First-principles data

We ran HSE06 on r2SCAN+rVV10 geometries on the antipolar Pbca phase of HfO$_2$ with Al and Ta substituted on 6.25% and 6.25% of the cation sites, respectively (lattice-matched to the polar phase's (001) plane under 0% biaxial strain, own minimum-energy orientation, cation disorder from a single Hf$_{28}$Al$_2$Ta$_2$O$_{64}$ SQS) (remark: not checked against measurements) and found that its shift of the highest occupied level from its position in the polar Pca2_1 film, using anion alignment is -0.04 eV and its ΔE$_C$ relative to the polar Pca21 film (aligned at the anions) is -0.16 eV.

When I bound to the Ni vacancy in trinickel silicide in Pm$\bar{3}$m, No. 221 is calculated with PBEsol on rescaled r2SCAN geometries (remark: not checked against measurements; the lowest interstitial has a host atom off its site, which may take a high barrier to reach; the whole cell distorts with the interstitial, so it may depend much on the cell's size; the small cell strains the interstitial, raising its energy), the log₁₀(N$_{vac}$/N$_{host}$) for a trapped I fraction of 0.5 at T = 100 °C is -61.1, the log₁₀(N$_{vac}$/N$_{host}$) for a trapped I fraction of 0.5 at T = 400 °C is -33.5 and the log₁₀(N$_{vac}$/N$_{host}$) for a trapped I fraction of 0.5 at T = 800 °C is -20.7.

We ran r2SCAN+rVV10 on the band of the antisymmetric Al-O stretch of O bonded to two Al and Hf (mixed with the skeletal bend at Al bonded to six O; antisymmetric Al-O stretch of OH bonded to two Al; one mode per cell) at the reacting site after the step O-H* + Hf(OMe)4 → O-Hf(OMe)3* + MeOH on hydroxylated (0001) surface of α-Al$_2$O$_3$ at a bridging OH coverage of 15.3 nm⁻² (lateral cell size 1.4 nm²) (remark: the product may have lower forms) and found that its d$_{avg}$ of the bonds involved in the stretching mode is 1.833 Å and its k$_∥$ (Cartesian, interatomic, along the bond) is 7.9 eV/Å².

When an O atom (bonded to 2 Si at 1.61 to 1.65 Å with an angle of 148°; 2.2 Å from the defect's centre; 1.1 Å into the amorphous SiO2 from the Si/SiO2 interface at the channel's upper face) at an O vacancy (charge 0; 0.1 Å into the amorphous SiO2 from the Si/SiO2 interface at the channel's upper face) in a stack of ZrO$_2$/SiO$_2$ gate stack on Si(001) is calculated with HSE06 ΔSCF (remark: atoms' shifts narrowly missed their lab check; one small model of the interface), the O 1s CLS vs. the average BE in the interior of the defect-free a-SiO$_2$ layer atop the channel is -0.57 eV.

When the gas-phase dissociative electron attachment e⁻ + Pt(MeCp)Me → Pt(MeCp) + CH3⁻ is calculated with CCSD(T)//ωB97X-D3(BJ) (remark: not checked against measurements; a ground state's spin is unsure), the thermochemical reaction threshold ΔE(0 K) is 2.88 eV.

When O diffusion along the Σ7 (321)[-111] symmetric tilt grain boundary in fcc Au is calculated with r2SCAN (remark: this method missed its lab check), the diffusion barrier of interstitial O along [$\bar{1}$11] is 0.29 eV and the diffusion barrier of interstitial O along [1$\bar{4}$5] is 0.43 eV.

We ran r2SCAN on a Zn atom (bonded to 4 O; 3.49 Å from the defect) at an O vacancy (charge +2; the missing O was bonded to 2 In and 1 Zn; nearest metals In at 2.4 Å, Zn at 2.6 Å, In at 2.8 Å, In at 3.0 Å and In at 3.1 Å) in indium zinc oxide (amorphous, 2 In per 1 Zn) (remark: not checked against measurements; a learned potential made the glass; without the cell's charged background, about 0.2 eV higher per unit of positive charge; with the core hole its sign may differ) and found that its initial-state ΔBE(Zn 1s) vs. the Zn mean in the defect-free film is 0.03 eV and its initial-state contribution to the Zn 1s binding energy shift, referenced to the same atom with no defect present is 0.05 eV.

We ran r2SCAN+rVV10 on the reaction (O)2Ti(NMe2)2* + H2O → (O)2Ti(NMe2)(OH)* + HNMe2 (co-reactant's ligand exchange; following O-H* + Ti(NMe2)4 → O-Ti(NMe2)3* + HNMe2 and then O-H* + O-Ti(NMe2)3* → (O)2Ti(NMe2)2* + HNMe2; the grafted Ti is bonded to two O of the surface) on hydroxylated anatase TiO$_2$(001) with 4.7×10¹⁴ cm⁻² terminal OH groups (1.28 nm² slab cell) (remark: the starting fragment isn't quite the equation's) and found that its zero-point energy correction to the transition-state energy relative to the separated reactants is 0.07 eV and its ΔZPE of reaction (separated reactants → separated products) is 0.04 eV.

When the gas-phase reaction of W(CO)$_5$ with HF giving the oxidative-addition product WHF(CO)$_5$ is calculated with PBE0-D3(BJ)//ωB97X-D3(BJ) (remark: the same calculation in ωB97M-V missed its lab check on activation energies), the ΔH‡(298 K) relative to separated reactants on the singlet surface is 60.4 kJ/mol.

We ran r2SCAN on the point defect $\mathrm{B_{Ga}}$ in ordered Ga$_{0.75}$Al$_{0.25}$P in P$\bar{4}$3m, No. 215 (ordered phase of the alloy) and found that its nearest-neighbor B-P distance (charge state 0) is 2.06 Å and its displacement of B from the lattice site in charge state 0 is 0.01 Å.

When an N atom (in C2H6N; bonded to 2 C, and to Ga of the surface) of reacted SiH(NMe2)3 (split into C4H12N2Si (on Ga and O), H (on Ga) and C2H6N (on Ga)) on bare β-Ga$_2$O$_3$ (010) surface (surface coverage 0.73 nm⁻²) is calculated with r2SCAN ΔSCF on r2SCAN+rVV10 geometries (remark: not checked against measurements; the surface is metastable, as it has a lower form; other products may be lower), the N 1s BE shift relative to N coordinated to 2 C and one Si in tris(dimethylamino)silane (TDMAS) vapor is -0.15 eV, the ΔBE_initial(N 1s) vs. N bonded to 2 C and Si in SiH(NMe2)3(g) is 1.41 eV and the final-state (screening) part of the N 1s shift relative to N bonded to 2 C and Si in gaseous SiH(NMe2)3 is -1.56 eV.

We ran BEEF-vdW on rescaled rev-vdW-DF2 geometries on O diffusion toward the bulk at the Ni-terminated (100) face of δ-phase Ni$_2$Si (b < a < c, 1.9 O/nm², surface to ≤ 2.15 Å subsurface, most stable sites) (remark: not checked against measurements) and found that its E$_a$ (overall, without ZPE) is 2.67 eV.